First-principles data

LAK on r²SCAN geometries predicts that an O atom (bonded to 3 In and 1 Ga; 3.17 Å from the defect) at interstitial H (charge -1; as H on metal; nearest metals In at 1.9 Å, In at 2.3 Å, Ga at 3.0 Å, Ga at 3.1 Å and In at 3.2 Å) in non-crystalline In-Ga oxide of metal composition In:Ga = 2:1 (remark: such values missed their lab check; a learned potential made the glass; usually not the lowest form at this charge) has a ¹⁷O quadrupole coupling C_Q (eQV_zz/h) of -2.48 MHz.
LAK on r²SCAN geometries gives an O atom (bonded to 3 Ga; 3.00 Å from the defect) at an O vacancy with one H 2.4 Å away (charge -1; as H on metal; the missing O was bonded to 2 Ga and 1 Zn; the metals nearest to the vacant site are Ga at 1.5 Å, Zn at 1.7 Å, Ga at 2.1 Å, Ga at 2.6 Å and Ga at 2.9 Å) in non-crystalline Ga-Zn oxide of metal composition Ga:Zn = 5:1 (remark: such values missed their lab check; a learned potential made the glass; metals trap two of the electrons; the sign means little, as η is near 1) a ¹⁷O quadrupole coupling C_Q (eQV_zz/h) of 4.52 MHz.
r2SCAN predicts that an O atom (bonded to 1 In and 3 Zn; to 2 In and 2 Zn without the defect; 2.52 Å from the defect) at an O vacancy (charge +2; the missing O was bonded to 2 In and 2 Zn; nearest metals Zn at 2.0 Å, In at 2.2 Å, Zn at 2.3 Å, In at 2.4 Å and In at 3.6 Å) in non-crystalline In-Zn oxide of metal composition In:Zn = 2:1 (remark: such values missed their lab check; a learned potential made the glass; includes a lasting rearrangement of the glass; the sign means little, as η is near 1) has a ¹⁷O quadrupole coupling C_Q (eQV_zz/h) of 3.45 MHz and a η (EFG) of 0.98.
LAK on r²SCAN geometries predicts that an O atom (bonded to 2 In, 1 Ga and 1 Zn; 2.72 Å from the defect) at an O vacancy holding one H (charge -1; as H on metal; the missing O was bonded to 3 In and 1 Zn; nearest metals In at 1.7 Å, Zn at 1.7 Å, In at 2.1 Å, In at 2.5 Å and Ga at 3.6 Å) in am-InGaZnO4 (remark: such values missed their lab check; a learned potential made the glass; it may ionize in a larger cell; metals trap two of the electrons, and in HSE06 such forms are almost never as stable as charge +1; the sign means little, as η is near 1) has a ¹⁷O quadrupole coupling C_Q (eQV_zz/h) of -2.33 MHz.
HSE06 on r²SCAN geometries gives an O atom (bonded to 2 Ga and 1 Zn at 1.82 to 2.02 Å) in non-crystalline Ga-Zn oxide of metal composition Ga:Zn = 1:1 (undefected host, quenched structure no. 7) (remark: such values missed their lab check; a learned potential made the glass) a ¹⁷O quadrupole coupling C_Q (eQV_zz/h) of 5.11 MHz.
LAK on r²SCAN geometries gives an O atom (bonded to 4 In; 2.73 Å from the defect) at interstitial H (charge +1; as a hydroxyl; nearest metals Ga at 2.4 Å, In at 2.6 Å, In at 2.7 Å, Zn at 2.8 Å and In at 3.0 Å) in non-crystalline In–Ga–Zn oxide with [In]:[Ga]:[Zn] = 3:1:1 (remark: such values missed their lab check; a learned potential made the glass; the sign means little, as η is near 1) a ¹⁷O quadrupole coupling C_Q (eQV_zz/h) of -2.04 MHz.
HSE06 on r²SCAN geometries gives an O atom (bonded to 2 In and 1 Ga at 1.87 to 2.20 Å) in non-crystalline In–Ga–Zn oxide with [In]:[Ga]:[Zn] = 3:2:1 (undefected host, quenched structure no. 7) (remark: such values missed their lab check; a learned potential made the glass) a ¹⁷O quadrupole coupling C_Q (eQV_zz/h) of 5.00 MHz.
r2SCAN gives an O atom (bonded to 3 Ga; 3.05 Å from the defect) at interstitial H (charge +1; as a hydroxyl; nearest metals Ga at 2.4 Å, Ga at 2.6 Å, Zn at 2.6 Å, Ga at 2.6 Å and Zn at 3.2 Å) in non-crystalline Ga-Zn oxide of metal composition Ga:Zn = 2:1 (remark: such values missed their lab check; a learned potential made the glass) a ¹⁷O quadrupole coupling C_Q (eQV_zz/h) of 4.27 MHz and a η (EFG) of 0.43.